DFT results

Task: estimate the LDA result for the (11-20) surface of AlB2-type MgB2 (P6/mmm) (6.1 Å film).
Answer: average distance from each atom to its closest neighbor 1.880 angstrom, distance between the top and bottom atomic planes of the slab 4.755 angstrom and minimum distance between any two atoms 1.570 angstrom

Q: What does PBEsol give for a thin (111)-oriented layer of Sc₃In (approximately 8 Å thick, with Cd on the outermost In sites)?
A: The average distance from each atom to its closest neighbor is 3.087 angstrom, the separation of the outermost nuclei along the surface normal is 5.209 angstrom and the substituent–host NN distance in the slab is 3.062 angstrom.

Q: What does PBE give for the (010) surface plane of ZrSiN₂O (Cc) (8.6 Å slab)?
A: The average distance from each atom to its closest neighbor is 1.723 angstrom, the distance between the top and bottom atomic planes of the slab is 7.610 angstrom and the minimum distance between any two atoms is 1.617 angstrom.

Q: What does PBEsol give for the (11-20) surface of In4AlSb5 (R3m) (9.1 Å film)?
A: The average distance from each atom to its closest neighbor is 2.770 angstrom, the distance between the top and bottom atomic planes of the slab is 7.623 angstrom and the minimum distance between any two atoms is 2.654 angstrom.

Q: What does PBEsol give for the (010) surface plane of Ag₃In₂BiO₆ (C2/m) (15.3 Å slab)?
A: The average distance from each atom to its closest neighbor is 2.086 angstrom, the distance between the top and bottom atomic planes of the slab is 13.69 angstrom and the minimum distance between any two atoms is 2.017 angstrom.

Task: estimate the PBE result for the (001) surface of Ta2NbC3 (I4/mmm) (6.7 Å film).
Answer: average distance from each atom to its closest neighbor 2.167 angstrom, distance between the top and bottom atomic planes of the slab 4.668 angstrom and minimum distance between any two atoms 2.089 angstrom

Q: What does PBE give for the (001) surface plane of rock salt lanthanum antimonide (13.1 Å slab)?
A: The average distance from each atom to its closest neighbor is 3.231 angstrom, the distance between the top and bottom atomic planes of the slab is 9.901 angstrom and the minimum distance between any two atoms is 3.188 angstrom.

Q: What does PBEsol give for the (0001) surface of hexagonal La2O3 (P-3m1) (18.1 Å film)?
A: The average distance from each atom to its closest neighbor is 2.413 angstrom, the distance between the top and bottom atomic planes of the slab is 16.24 angstrom and the minimum distance between any two atoms is 2.333 angstrom.

Task: estimate the PBEsol result for the (110) surface plane of Ta₂NbRu₃ (P4/mmm) (6.4 Å slab).
Answer: average distance from each atom to its closest neighbor 2.632 angstrom, distance between the top and bottom atomic planes of the slab 4.529 angstrom and minimum distance between any two atoms 2.576 angstrom

Q: What does PBE give for the (110) surface plane of Ti₂CN (P4/mmm) (6.4 Å slab)?
A: The average distance from each atom to its closest neighbor is 2.094 angstrom, the distance between the top and bottom atomic planes of the slab is 4.423 angstrom and the minimum distance between any two atoms is 2.025 angstrom.

Q: What does PBEsol give for the (112̄0) surface plane of IGZO (InGaZnO₄) (R3m) (6.6 Å slab)?
A: The average distance from each atom to its closest neighbor is 1.938 angstrom, the distance between the top and bottom atomic planes of the slab is 5.231 angstrom and the minimum distance between any two atoms is 1.850 angstrom.

Q: What does PBEsol give for the (112̄0) surface plane of SiC₃ (R3m) (8.5 Å slab)?
A: The average distance from each atom to its closest neighbor is 1.584 angstrom, the distance between the top and bottom atomic planes of the slab is 7.331 angstrom and the minimum distance between any two atoms is 1.430 angstrom.

Task: estimate the PBE+D3(BJ) result for a two-dimensional crystal of ordered Zr₀.₅Ti₀.₅Te₂ (P2/m) (2 ML).
Answer: average distance from each atom to its closest neighbor 2.796 angstrom, separation of the outermost nuclei along the surface normal 10.16 angstrom and avg. interlayer spacing 6.516 angstrom

Task: estimate the PBEsol result for the (010) surface plane of nickel monophosphide (NiP) (Pbca) (6.9 Å slab).
Answer: average distance from each atom to its closest neighbor 2.192 angstrom, distance between the top and bottom atomic planes of the slab 5.114 angstrom and minimum distance between any two atoms 2.171 angstrom

Task: estimate the PBEsol result for the (110) surface plane of tetragonal tungsten disilicide (9.1 Å slab).
Answer: average distance from each atom to its closest neighbor 2.524 angstrom, distance between the top and bottom atomic planes of the slab 6.901 angstrom and minimum distance between any two atoms 2.494 angstrom

Task: estimate the PBE result for the (11-20) surface of Au3AgIn (P3m1) (6.9 Å film).
Answer: average distance from each atom to its closest neighbor 2.778 angstrom, distance between the top and bottom atomic planes of the slab 5.019 angstrom and minimum distance between any two atoms 2.740 angstrom

Task: estimate the PBEsol result for the (112̄0) surface plane of ZnSiCS (R3m) (4.9 Å slab).
Answer: average distance from each atom to its closest neighbor 1.948 angstrom, distance between the top and bottom atomic planes of the slab 4.085 angstrom and minimum distance between any two atoms 1.791 angstrom

Task: estimate the PBE result for a thin (001)-oriented layer of nickel monosilicide (NiSi) (approximately 8 Å thick, with Al on the outermost Si sites).
Answer: average distance from each atom to its closest neighbor 2.283 angstrom, separation of the outermost nuclei along the surface normal 7.234 angstrom and substituent–host NN distance in the slab 2.338 angstrom

Q: What does PBE give for the (100) surface plane of PdNiGeSi (Pmn2₁) (5.0 Å slab)?
A: The average distance from each atom to its closest neighbor is 2.341 angstrom, the distance between the top and bottom atomic planes of the slab is 3.366 angstrom and the minimum distance between any two atoms is 2.258 angstrom.

Q: What does PBE give for the (112̄0) surface plane of hexagonal lithium phosphide (P6₃/mmc) (6.3 Å slab)?
A: The average distance from each atom to its closest neighbor is 2.416 angstrom, the distance between the top and bottom atomic planes of the slab is 4.195 angstrom and the minimum distance between any two atoms is 2.338 angstrom.

Q: What does PBEsol give for the (100) surface of SrHfO3 (Pnma) (5.8 Å film)?
A: The average distance from each atom to its closest neighbor is 2.068 angstrom, the distance between the top and bottom atomic planes of the slab is 4.735 angstrom and the minimum distance between any two atoms is 1.928 angstrom.

Task: estimate the PBE result for the (112̄0) surface plane of ZnGeCSe (R3m) (5.3 Å slab).
Answer: average distance from each atom to its closest neighbor 2.000 angstrom, distance between the top and bottom atomic planes of the slab 4.400 angstrom and minimum distance between any two atoms 1.529 angstrom

Q: What does PBE give for the (110) surface plane of Na₂ClF (P4/mmm) (13.3 Å slab)?
A: The average distance from each atom to its closest neighbor is 2.503 angstrom, the distance between the top and bottom atomic planes of the slab is 11.15 angstrom and the minimum distance between any two atoms is 2.278 angstrom.

Q: What does PBEsol give for the (010) surface of WMo (Cmme) (8.9 Å film)?
A: The average distance from each atom to its closest neighbor is 2.657 angstrom, the distance between the top and bottom atomic planes of the slab is 6.547 angstrom and the minimum distance between any two atoms is 2.645 angstrom.

Q: What does PBEsol give for the (100) surface plane of ordered Zr₀.₅Ti₀.₅Ge₀.₅Si₁.₅ (C2) (8.7 Å slab)?
A: The average distance from each atom to its closest neighbor is 2.561 angstrom, the distance between the top and bottom atomic planes of the slab is 6.504 angstrom and the minimum distance between any two atoms is 2.462 angstrom.

Task: estimate the LDA result for the (101̄0) surface plane of omega-titanium (16.7 Å slab).
Answer: average distance from each atom to its closest neighbor 2.630 angstrom, distance between the top and bottom atomic planes of the slab 15.12 angstrom and minimum distance between any two atoms 2.548 angstrom

Q: What does PBEsol give for the (100) surface plane of Ru₃Co (Imm2) (4.0 Å slab)?
A: The average distance from each atom to its closest neighbor is 2.411 angstrom, the distance between the top and bottom atomic planes of the slab is 2.451 angstrom and the minimum distance between any two atoms is 2.353 angstrom.

Task: estimate the PBEsol result for the (111) surface plane of Mg₃Bi (Pm3̄m) (10.5 Å slab).
Answer: average distance from each atom to its closest neighbor 3.184 angstrom, distance between the top and bottom atomic planes of the slab 7.861 angstrom and minimum distance between any two atoms 3.160 angstrom

Task: estimate the PBE result for the (100) surface plane of Sr₂TiNbO₆ (I4/m) (5.6 Å slab).
Answer: average distance from each atom to its closest neighbor 1.997 angstrom, distance between the top and bottom atomic planes of the slab 5.125 angstrom and minimum distance between any two atoms 1.758 angstrom

Task: estimate the PBE result for the (010) surface plane of monoclinic zirconia (5.2 Å slab).
Answer: average distance from each atom to its closest neighbor 1.985 angstrom, distance between the top and bottom atomic planes of the slab 4.159 angstrom and minimum distance between any two atoms 1.939 angstrom

Task: estimate the LDA result for the (111) surface plane of antifluorite sodium telluride (16.4 Å slab).
Answer: average distance from each atom to its closest neighbor 3.061 angstrom, distance between the top and bottom atomic planes of the slab 14.15 angstrom and minimum distance between any two atoms 3.028 angstrom

Q: What does PBEsol give for the (001) surface plane of ZrNbP (Pnma) (12.4 Å slab)?
A: The average distance from each atom to its closest neighbor is 2.568 angstrom, the distance between the top and bottom atomic planes of the slab is 10.61 angstrom and the minimum distance between any two atoms is 2.505 angstrom.